Crystal & System & Method & Remark & Formation energy at the electrode's Fermi level (against double hcp La and Si) [eV] \\
\hline
Si site occupied by La in a stack of amorphous SiO$_{2}$ between two Ru(0001) contacts with an extra 1.1 O per nm² & in a-SiO$_{2}$, 4.5 Å from the outermost atomic plane of the electrode at interface 1, coordinated by 4 O, 10.5×10¹³ cm⁻² & r²SCAN & one site in one model; the defect moves or rebonds away from this site; includes another atom's leaving its site; includes a wider rearrangement of the stack; a lone defect's would differ; not checked against measurements & -2.17 \\